Computed values

Within DFT (r2SCAN), CaAl2Sb2O7 (space group R-3) (temperature: 300) is found to have a lattice thermal conductivity κL in the c direction at 300 K from the phonon BTE with the r2SCAN functional of 4.21 W/m·K.

Mn8Si2B3 (space group Pmmn) was studied in DFT (r2SCAN), where its G equals 115 GPa and its Young's modulus equals 275 GPa.

HoNi2Si3 (space group I4/mmm) was studied in DFT (r2SCAN), where its Ep,mid/Ep,max of the three principal plasma energies equals 1, its solar absorption efficiency of a flat surface equals 46 %, its visible light transmittance of a film 10 nm thick equals 35 %, its plasmonic figure of merit −ε′/ε″ at 300 nm equals 0.00, its reflectance at 300 nm equals 46 % and its polarization contrast in reflectance at 300 nm equals 4 points.

4H-ZnS was studied in G₀W₀@r2SCAN (with r2SCAN's spin-orbit coupling added), where its computed smallest direct gap from G0W0 with spin-orbit coupling equals 3.70 eV and its computed energy of the minimum direct gap above Eg in G₀W₀ with SO coupling equals 0.00 eV.

Within r2SCAN0, La3In5O12 (space group Ia-3d) is found to have an E_form of -2.55 eV/atom.

Mg2TiO2(BO3) (space group Pbam) was studied in Boltzmann equation in r2SCAN (remark: without scattering by spins), where its κph anisotropy ratio (max/min, 300 K, r2SCAN-BTE) equals 2.77, its κ_lat along the lowest-conductivity axis (T = 300 K, r²SCAN) equals 8.46 W/m·K and its κl,avg (300 K, phonon BTE, r2SCAN) equals 13.87 W/m·K.

half-Heusler LiAlSi was studied in DFT (r2SCAN), where its E_form equals -0.25 eV/atom.

Within DFT (r2SCAN), Be2SnGeSb4 (space group I-4) is found to have an average volume per atom of 26.8 Å³ per atom.

Within DD-r2SCANH with spin-orbit coupling, CuMg2AlSe4 (space group I-42m) is found to have a computed energy gap of 3.26 eV.

Within AMSET without the carriers' screening of phonons (r2SCAN's bands fitted to HSE06's, with spin-orbit coupling), stannite CuZn2InSe4 is found to have a fraction of electron scattering due to polar phonons in the pure crystal at 600 K of 96 %, an n-type power factor anisotropy at 600 K (AMSET, best-axis peak over worst-axis value at the same doping) of 1.1, an n-type PF_max at 600 K (AMSET, best axis) of 5.9 μW/(cm K²), an electrical conductivity σ calculated with AMSET for 10¹⁹ cm⁻³ electron doping at 600 K of 273 S/cm and an electron mobility at n = 10¹⁹ cm⁻³ and 600 K (AMSET) of 171 cm2/V·s.

MgGa2SiN4 (space group I-42m) was studied in Boltzmann equation in r2SCAN+rVV10, where its off-diagonal fraction κOD/κL at 300 K (BTE, r2SCAN) equals 0.15 %, its κph anisotropy ratio (max/min, 300 K, r2SCAN-BTE) equals 1.11, its minimum principal component of κph(300 K) from the BTE at the r²SCAN level equals 83.22 W/m·K, its mean relative spectral width of the phonon modes at 300 K from Boltzmann transport theory at the r²SCAN level equals 0.36 %, its κl,avg (300 K, phonon BTE, r2SCAN) equals 89.11 W/m·K and its orientationally averaged lattice contribution to the thermal conductivity for a crystallite size of 20 nm at 300 K (vdW-corrected r2SCAN) equals 11.61 W/m·K.

Within DD-RSH-CAM with spin-orbit coupling, MgCd2Se3 (space group Imm2) is found to have a computed bandgap difference (lowest direct − fundamental, DD-RSH-CAM) of 0.00 eV.

LuMoO4 (space group C2/c) was studied in Boltzmann equation in the hybrid HSE06 (remark: without scattering by spins), where its HSE06 Boltzmann-transport lattice thermal conductivity anisotropy (highest/lowest direction) at 300 K equals 1.31, its LTC in the most thermally resistive direction at 300 K from the phonon Boltzmann equation at the HSE06 level equals 4.42 W/m·K, its direction-averaged lattice thermal conductivity κ_lat at 300 K from the HSE06 phonon BTE equals 5.24 W/m·K and its average lattice thermal conductivity at 300 K for a grain size of 20 nm (HSE06) equals 2.51 W/m·K.

The (001) surface of CBr3F (space group Pnma) was studied in r2SCAN+rVV10, where its surface energy σ equals 0.12 J m⁻².

L10 TiGa (space group P4/mmm) was studied in G₀W₀@r2SCAN, where its G0W0 electron lifetime at 2 eV equals 4.2 fs, its hot-electron inelastic mean free path at 2 eV calculated with G0W0 equals 1.5 nm, its hot-electron inelastic mean free path at 5 eV calculated with G0W0 equals 0.84 nm, its G0W0 hole lifetime at 2 eV equals 5.3 fs and its inelastic scattering length of holes at 2 eV in the G0W0 approximation equals 2.7 nm.

HfOS (space group P213) was studied in r2SCANh, where its E_form equals -2.84 eV/atom.

Within DFT (r2SCAN), Rh4Si3As (space group Pm) is found to have a net spin moment of 0.00 μB per atom.

Na4CuO3 (space group Cc) was studied in r2SCAN+U, Reuss's bound at 300 K, where its KR (300 K, r2SCAN+U) equals 48.5 GPa.

Within r2SCAN+U, γ-Fe2SiO4 (space group Fd-3m) is found to have a computed direct band gap of 2.70 eV.

Measurements on AlSb (F-43m) find a linear thermal expansion coefficient of 4.88 10⁻⁶/K (zincblende). Within r2SCAN+rVV10, AlSb is found to have an αV/3 at 300 K (r2SCAN, full QHA) of 4.4 ×10⁻⁶ K⁻¹, a fraction of the positive contribution to thermal expansion canceled by modes with negative Grüneisen parameters at 300 K (r2SCAN) of 29 %, a maximum directional CTE α_max (r2SCAN, 300 K) of 4.3 ×10⁻⁶ K⁻¹, a lowest linear thermal expansion coefficient in any direction at 300 K (r2SCAN) of 4.3 ×10⁻⁶ K⁻¹ and a lowest axial thermal expansion coefficient α_min at 300 K from r²SCAN with a dispersion correction of 4.3 ×10⁻⁶ K⁻¹.

Within AMSET (on r2SCAN's bands), MgZn3Te4 (space group I-42m) is found to have an electron mobility (μe) in the PD of 439.7 cm2/V·s and a hole mobility in the photodiode of 59.8 cm2/V·s.

Within DFT (r2SCAN), Rb2ZnCl4 (space group Pnma) is found to have a ρ of 2.93 g/cm³, an E_compound − E_competing phases of -16 meV/atom and an E_coh of 3.11 eV/atom.

Within r2SCAN, for the best-conducting or the mean polarisation, Ti2GeSi3 (space group C2221) (remark: above a zero of ε1 at 1.10 eV that is too damped to count) is found to have a ħω_p of the lowest plasmon (most conductive polarisation or polarisation average) of 19.06 eV.

the Nb4H3Se2S6 (0001) surface (space group P63/mmc) was studied in r2SCAN+rVV10, where its WF equals 5.96 eV.

Cu2BeSiTe4 (space group I-4) was studied in HSE06+D3, where its net spin moment equals 0.00 μB per atom.

KTl3Se2 (space group C2/m) was studied in hybrid DFT (HSE06), where its net spin moment equals 0.00 μB per atom.

Within ensemble Monte Carlo (on r2SCAN's valleys corrected by HSE06), CuAu-ordered GaAlAs2 (space group P-4m2) (bands: hse06, direction: fastest, kelvin: 300, field: 100, length: 50) is found to have an electron mobility parallel to the electric field (Monte Carlo) of 1700 cm2/V·s.

Al2GeO4 (space group Ama2) was studied in DFT (r2SCAN), where its net spin moment equals 0.00 μB per atom.

Within phonons alone in r2SCAN, at 300 K, V6Mo5Rh (space group Immm) is found to have a r2SCAN electron mean free path at 300 K, including any spin-orbit correction of 9.8 nm and a ρph(300 K) from r2SCAN with any SOC correction of 10.70 μΩ cm.

YCrO4F (space group C2/m) was studied in r2SCAN+U, where its ρ equals 3.56 g/cm³ and its E_compound − E_competing phases equals 4 meV/atom.

Within DFT (r2SCAN), Lu2TiO5 (space group Cmcm) is found to have an electronic part of the relative permittivity at the r²SCAN level of 4.18.

Within DFT (r2SCAN), Rb2MnF5 (space group P4/mmm) is found to have a computed energy gap of 1.49 eV.